Simulation summary

When ordered PtSn<sub>0.75</sub>Si<sub>0.25</sub>S (space group P1, No. 1) is calculated with OFR2, the alloy formation enthalpy from the Pca21 parent compounds PtSiS and PtSnS is 30.23 meV per atom.